First-principles data

compound & symmetry & system & theory & remark & result \\
\hline
TiAl3-type InPd$_{3}$ & No. 139 & - & r2SCAN meta-GGA & - & density of states within about 0.4 eV of the Fermi energy 0.483 states/eV per atom \\
PtLa$_{2}$Se & No. 166 & S-for-Se substitution, 1 in 7 & HSE06 hybrid DFT & - & substitution energy -0.10 eV \\
Y2Au2Bi & P4/mbm & (100) surface, 3.9 Å film & r2SCAN meta-GGA & - & electron work function 4.07 eV \\
L12 Co$_{3}$V & - & W-for-Co substitution, 1 in 24 & DFT-LDA & doubtful: it includes the strain energy of another functional's geometry & substitution energy 1.19 eV \\
Hf3CuC & Cmcm & - & HSE06 hybrid DFT & - & density of states within about 0.2 eV of the Fermi energy 0.306 states/eV per atom \\
Zn$_{8}$Pd & No. 139 & - & r2SCAN meta-GGA & - & density of states within about 0.2 eV of the Fermi energy 0.211 states/eV per atom \\
Pt$_{2}$TaS$_{2}$Se$_{4}$ & No. 8 & freestanding sheet, 1 layer & HSE06+D3(BJ) & - & theoretical electronic band gap 0.00 eV \\
CaMg2Cu2 & - & (010) film, about 9 Å thick (on the ordered crystal's own axes), with Hg for the outermost Mg & DFT (PBEsol) & - & electron work function 3.38 eV \\
ordered Cd$_{0.875}$Hg$_{0.125}$S$_{0.875}$Se$_{0.125}$ & No. 160 & neutral S vacancy (site 1 of 7), 48-atom cell, from the pure elements & r2SCAN meta-GGA & - & formation energy 3.08 eV \\
Hf$_{4}$P$_{5}$ & No. 87 & - & DFT (PBEsol) & - & R at 589 nm 40.91 %; index of refraction at 589 nm 3.373; extinction coefficient κ (λ = 589 nm) 1.926; index of refraction at 193 nm 1.686; extinction coefficient κ (λ = 193 nm) 2.272 \\
La2W2O9 & P-1 & Eu substituting for La (site 1 of 2), 1 in 4 & HSEsol & - & theoretical gap between the highest occupied and lowest unoccupied levels 2.295 eV; total magnetic moment per cell 6 μ_B; largest atomic spin magnetic moment 5.947 μ_B \\
NbTa$_{4}$Hf$_{2}$C$_{7}$ & No. 107 & - & PET-MAD-S 1.6 (machine-learned potential) & - & elastic constant C$_{44}$ 105.7 GPa; Poisson's ratio (Voigt–Reuss–Hill average) 0.240 \\
GaAl4As2Sb3 & Cm & (010) surface, 6.3 Å film & r2SCAN+rVV10 & - & theoretical E$_{g}$ (direct) 0.625 eV \\
chalcopyrite cadmium silicon diarsenide & - & Se-for-Cd substitution, 1 in 10 & r2SCAN meta-GGA & - & substitution energy 2.02 eV \\
NiPtCo$_{2}$Fe$_{2}$ & No. 156 & - & DFT (PBEsol) & - & density of states within about 0.4 eV of the Fermi energy 0.810 states/eV per atom; spin polarisation in the vicinity of the Fermi level -23.39 %; largest atomic spin magnetic moment 2.766 μ_B \\
InKIBr$_{2}$ & No. 1 & - & SCAN+rVV10 & doubtful: it includes the strain energy of another functional's geometry & ΔH$_{f}$ -1.36 eV/atom \\
Ti$_{5}$As$_{3}$ & No. 193 & neutral As vacancy, 32-atom cell & HSE06 hybrid DFT & - & density of states within about 0.4 eV of the Fermi energy 0.570 states/eV per atom \\
PdN$_{2}$O$_{6}$ & No. 14 & - & HSE06 hybrid DFT & doubtful & hole conductivity effective mass (directional harmonic mean) 4.166 m_0 \\
Zn$_{5}$HgS$_{3}$Te$_{3}$ & No. 156 & neutral native Te interstitial, 36-atom cell & r2SCAN meta-GGA & - & largest atomic shift in the host crystal 1.544 Å \\
AuAsO$_{4}$ (100) & No. 82 & 6.0 Å film & PBEsol+D3(BJ) & - & ionization energy 7.56 eV \\
In$_{4}$N$_{3}$As (11$\bar{2}$0) & No. 156 & 9.2 Å film & HSE06 hybrid DFT & - & theoretical E$_{g}$ (direct) 0.413 eV \\
Cs2RbFeF6 & Fm-3m & - & DFT (PBEsol) & - & net magnetic moment μ 0.50 Bohr magnetons per atom \\
PdK$_{2}$S$_{2}$ (100) & No. 55 & 13.6 Å film & HISS & - & theoretical electronic band gap 2.01 eV \\
LaCs$_{3}$I$_{6}$ & No. 84 & Sr-for-La substitution, 1 in 4 & r2SCAN+rVV10 & - & total magnetic moment per cell 0.999 μ_B; largest atomic spin magnetic moment 0.158 μ_B \\